Simulation summary

O interstitial in an Mo(110)/amorphous Al2O3/Mo(110) stack, 3.8 Å from the electrode's outer plane at interface 1, in the amorphous Al2O3, 8.9×10¹³ per cm² / LAK (remark: one site in one model; includes another atom's leaving its site; includes a wider rearrangement of the stack; another form of the defect shifts it differently; only its sign was checked against measurements) / electron Schottky barrier shift (positive if the effective work function rises) -0.08 eV
gas-phase ion-pair formation e⁻ + SiMe3(nBu) → SiMe3⁻ + nBu⁺ (rearranged) + e⁻ / ωB97M-V//ωB97X-D3(BJ) (remark: not checked against measurements) / reaction threshold energy from thermochemistry at 0 K 9.91 eV
wurtzite AlN [P63mc], Ge on Al's site, in its lowest form at each charge / r2SCAN (remark: not checked against measurements) / minimum principal component of the elastic dipole tensor, charge state +1, Fermi level at the valence band maximum (positive for expansion) -2.8 eV / elastic dipole P_mid (intermediate eigenvalue, positive for outward expansion of the crystal), charge +1, EF = VBM -2.8 eV / maximum eigenvalue of the elastic dipole tensor Pij for q = +1 and EF = E_VBM (positive = expansive) 7.5 eV
gas-phase dissociative electron attachment e⁻ + TaCl3(OMe) → TaCl3⁻ + OCH3 / ωB97M-V//ωB97X-D3(BJ) (remark: not checked against measurements; a ground state's spin is unsure) / reaction threshold energy from thermochemistry at 0 K 3.12 eV
reaction [Pt(NH3)2(H2O)2]²⁺ + NH3 ⇌ [Pt(NH3)3(H2O)]²⁺ + H2O in aqueous solution / r²SCAN-D4/SMD//B3LYP-D4 with no outer waters (remark: the same calculation in ωB97M-V/SMD missed its lab check; the method's mean absolute error on like measurements is 8.8 log units) / lg K for complex formation at 25 °C 13.9
monoclinic (P21/c) ZrO2 with Ga on 12.5% of the cation sites and compensating vacancies on 3.12% of the O sites, stress-free, one quasi-random Zr28Ga4O62 cell / r²SCAN+rVV10 / effective CN of Ga 5.5 / average bond length of Ga 1.994 Å / effective CN of Zr 6.5 / average bond length of Zr 2.131 Å / effective CN of O 3.3 / average bond length of O 2.113 Å
O vacancy near the interface of the (001) face of monoclinic HfO2 on amorphous SiO2, 0.8 Å into the monoclinic HfO2 from interface 2, at a site bonded to 2 Hf / HISS (remark: one site in one model; the same calculation in HSE06 missed its lab check) / U_eff (q = +1) 0.63 eV / U_eff (q = 0) 1.26 eV / U_eff (q = -1) 0.59 eV
m-phase ZrO2(001) on an amorphous SiO2 layer, Zr atom (bonded to 7 O at 2.07 to 2.35 Å; 6.3 Å into the monoclinic ZrO2 from the interface) in a stack / HSE06 ΔSCF (remark: atoms' shifts narrowly missed their lab check; one small model of the interface) / ΔEB(Zr 3d) relative to the average inside monoclinic ZrO2 0.00 eV
reactant complex of the gas-phase abstraction Ni(acac)2 + Cl → Ni(CH3C(O)CHC(CH2)O)(acac) + HCl, quartet; acac: acetylacetonate / ωB97X-D3(BJ) (ωB97X-V for some structures) (remark: a ground state's spin is unsure) / molar entropy at 298 K and 1 bar referenced to the isolated reactants -127.9 J/(mol K)
pristine aluminum (111) substrate, F atom (bonded to Al of the surface) of reacted WF6 (split into F5W (on Al) and F (on Al)), coverage 0.91 per nm² / PBEsol ΔSCF on r²SCAN+rVV10 geometries (remark: not checked against measurements; other products may be lower) / F 1s binding energy shift relative to F bonded to W in gas-phase WF6 (work function of the adsorbate-free surface added) -5.51 eV
ZrO2(-111) (monoclinic, hydroxylated, bridging OH at 4.5 nm⁻²), Si atom (in SiH2; bonded to 2 H, and to 2 O and Zr of the surface) of reacted SiH2I2 (split into SiH2 (on O and Zr), I (on Zr) and I (with no bond to the surface)), coverage 0.75 per nm² / r²SCAN ΔSCF on r²SCAN+rVV10 geometries (remark: not checked against measurements; other products may be lower) / Si 2p3/2 core-level shift relative to Si bonded to 2 H and 2 I in gas-phase SiH2I2 -1.52 eV / initial-state effect on the Si 2p3/2 XPS shift from Si bound to 2 H and 2 I in the free SiH2I2 molecule -0.84 eV / final-state contribution to the Si 2p3/2 core-level shift relative to Si bonded to 2 H and 2 I in gas-phase SiH2I2 -0.68 eV
TMA on the clean InP(110) surface, coverage 0.68 per nm², intact / RPBE-D3//r²SCAN+rVV10 (remark: the same calculation in r2SCAN+rVV10 missed its lab check; counts from the monomer, though the vapour can be largely dimers) / adsorption energy, negative when adsorption is favourable -1.12 eV